Calculated properties

We ran DFT-r2SCAN on VGa2Al8 (C2/m) and found that its quadrupole coupling size (Ga) is 4.96 MHz and its highest NQR line (Ga) is 2.76 MHz.
When Ni2RuZn (P4/mmm) is calculated with DFT-r2SCAN, the quadrupole coupling size (Ru) is 7.59 MHz, the highest NQR line (Ru) is 2.28 MHz, the field gradient Vzz (Zn) is -2.15 ×10²¹ V/m², the field gradient's asymmetry (Zn) is 0.00, the quadrupole coupling size (Zn) is 6.34 MHz and the highest NQR line (Zn) is 1.90 MHz.
When CaZrCu2 (P4/mmm) is calculated with DFT-r2SCAN, the quadrupole coupling size (Zr) is 29.3 MHz, the highest NQR line (Zr) is 8.79 MHz, the field gradient Vzz (Cu) is -1.22 ×10²¹ V/m², the field gradient's asymmetry (Cu) is 0.00, the quadrupole coupling size (Cu) is 6.50 MHz and the highest NQR line (Cu) is 3.25 MHz.
When ordered In0.5Al0.5F2 (C2/c) is calculated with DFT-r2SCAN, the quadrupole coupling size (Al) is 7.43 MHz and the highest NQR line (Al) is 2.23 MHz.
When Zr2IrAl3 (R-3m) is calculated with DFT-r2SCAN, the quadrupole coupling size (Al) is 5.82 MHz and the highest NQR line (Al) is 1.73 MHz.
When TaV2Mo (P4/mmm) is calculated with DFT-r2SCAN, the quadrupole coupling size (V) is 0.530 MHz, the highest NQR line (V) is 0.114 MHz, the field gradient Vzz (Mo) is -0.94 ×10²¹ V/m², the field gradient's asymmetry (Mo) is 0.00, the quadrupole coupling size (Mo) is 0.499 MHz and the highest NQR line (Mo) is 0.150 MHz.
When LaNiCuGaSn (P4/nmm) is calculated with DFT-r2SCAN, the quadrupole coupling size (Ni) is 5.14 MHz, the highest NQR line (Ni) is 2.57 MHz, the field gradient Vzz (Cu) is 1.28 ×10²¹ V/m², the field gradient's asymmetry (Cu) is 0.00, the quadrupole coupling size (Cu) is 6.83 MHz and the highest NQR line (Cu) is 3.42 MHz.
When Ta2VPt3 (Pmma) is calculated with DFT-r2SCAN, the quadrupole coupling size (V) is 2.21 MHz and the highest NQR line (V) is 0.432 MHz.
We ran r²SCAN+rVV10 on BaBSe3 (P21/c) and found that its quadrupole coupling size (B) is 2.14 MHz and its highest NQR line (B) is 1.11 MHz.
We ran r²SCAN+rVV10 on TlAgTiTe3 (P21/m) and found that its quadrupole coupling size (Ti) is 13.6 MHz and its highest NQR line (Ti) is 2.91 MHz.
When LiGaNpCl6 (P42nm) is calculated with r²SCAN+U, the quadrupole coupling size (Ga) is 1.61 MHz and the highest NQR line (Ga) is 0.817 MHz.
When La2PdAl3 (R-3m) is calculated with DFT-r2SCAN, the quadrupole coupling size (Pd) is 6.43 MHz, the highest NQR line (Pd) is 1.93 MHz, the field gradient Vzz (Al) is 1.52 ×10²¹ V/m², the field gradient's asymmetry (Al) is 0.01, the quadrupole coupling size (Al) is 5.38 MHz and the highest NQR line (Al) is 1.61 MHz.